{"formula": "TaHfC2", "sg": "R-3m", "case": "neutral tantalum vacancy, 28-atom supercell, elemental reference states", "xc": "PET-MAD-S 1.6 (machine-learned potential)", "formation energy [eV]": 5.96}
{"formula": "PtZrGe2", "sg": "Pmn21", "case": "neutral antisite platinum on the germanium sublattice (9-fold site), 32-atom supercell, elemental reference states", "xc": "GGA-PBE", "remark": "doubtful: it includes the strain energy of another functional's geometry", "formation energy [eV]": -0.41}
{"formula": "In2Ga2SSe3", "sg": "P3m1", "case": "neutral Ga vacancy (site 2 of 2), 32-atom cell, from the pure elements", "xc": "PBE+D3(BJ)", "formation energy [eV]": 2.36}
{"formula": "LiYAlSi2", "sg": "Imm2", "case": "neutral Li-on-Al antisite, 35-atom cell, from the pure elements", "xc": "MACE-MPA-0 (machine-learned potential)", "formation energy [eV]": 0.16}